First-principles data

formula  symmetry  theory  remark  heat of formation [eV/atom]  expt.
Mg2Cd3S3Te2  R3m  PET-OMat-S+D3(BJ) (machine-learned potential)  -  -0.8  -
Al8CuIr3  P422  PET-OMAD-S (machine-learned potential)  -  -0.5  -
HfMo2N  P4/nmm  WC  doubtful: it includes the strain energy of another functional's geometry  -1.1  -
W2Mo2Se5Te3  P3m1  rVV10  -  -0.3  -
BiPO4 (bismuth orthophosphate)  Cmcm  SevenNet-l3i5 (machine-learned potential)  -  -2.0  BiPO4 (monoclinic, P21/c): formation enthalpy = -1173 kJ/mol
TlCu3Se2  C2/m  r²SCAN+SOC  doubtful: it includes the strain energy of another functional's geometry  -0.2  -
CaPdGaGe  R3m  LDA  -  -0.6  -
B2 PtAl  Pm-3m  RPA@r²SCAN  -  -1.0  PtAl (P213): formation enthalpy = -47.95 kcal/mol (298 K)
CsIrS2  R-3m  vdW-DF-cx  -  -0.9  -
Cd4SnSb  P4/mmm  PBEsol  -  0.1  -
In4Ga2Sb3As3  P3m1  HSE06  doubtful: it includes the strain energy of another functional's geometry  -0.3  -
PtAl4Si  P4/mmm  HSE06  -  -0.5  -
beta-ruthenium tetraphosphide  -  PBEsol  -  -0.5  -
NaLa2TaS4O2  P1  HSE06  doubtful: it includes the strain energy of another functional's geometry  -2.3  -
CaAuZn2Ge  I4mm  HSE06  doubtful: it includes the strain energy of another functional's geometry  -0.5  -
NbRh2  Cmmm  PET-OMat-S (machine-learned potential)  -  -0.5  -